Cd-site In (site 2 of 4) in Cd<sub>4</sub>SeTe<sub>3</sub> (space group Pm) (sublattice concentration 1/16) was studied in r2SCAN meta-GGA, where its substitution energy equals 0.9 eV.